DFT results

Task: estimate the r2SCAN+rVV10 result for a surface Ta atom (bonded to 5 N, and to F of the adsorbate; 0.5 Å below the adsorbate-free surface's top heavy atom; one of 2 alike) beside reacted F2 (split into 2 × F (on Ta)) on clean c-TaN(100) with a distorted structure (coverage 0.65 per nm²) (remark: the thin slab distorts; the surface is metastable, as it has a lower form; other products may be lower).
Answer: shortest Ta–N bond length 2.20 angstrom, longest Ta–N bond 2.32 angstrom and d(Ta–F_ads) 1.90 angstrom

Task: estimate the r2SCAN+rVV10 result for a Ta atom (in C6H20N4Ta; bonded to 4 N, and to N of the surface) of the adsorbed product of the step N-Ta(NMe2)4* + NH3 → N-Ta(NH2)(NMe2)3* + HNMe2 (earlier: Ta(NMe2)5 binds at N-H and loses NMe2 as HNMe2) on Si3N4(0001) (β phase, NH2: 6.0 nm⁻², NH: 6.0 nm⁻²) (coverage 0.67 per nm²) (remark: the product may have lower forms).
Answer: shortest Ta–N bond length 2.02 angstrom, longest Ta–N bond 2.06 angstrom, r(Ta_ads–N_surf) 2.00 angstrom and z coordinate relative to the highest non-hydrogen atom of the slab without adsorbate 2.1 angstrom

Task: estimate the r2SCAN+rVV10 result for a Ta atom (in C8H24N4Ta; bonded to 4 N, and to Mo of the surface) of the adsorbed product of the step Ta(NMe2)5 → Ta(NMe2)4* + NMe2* on clean Mo(110) (coverage 0.89 per nm²) (remark: the product may have lower forms).
Answer: shortest Ta–N bond length 2.05 angstrom, longest Ta–N bond 2.15 angstrom, r(Ta_ads–Mo_surf) 2.79 angstrom and z coordinate relative to the highest non-hydrogen atom of the slab without adsorbate 2.5 angstrom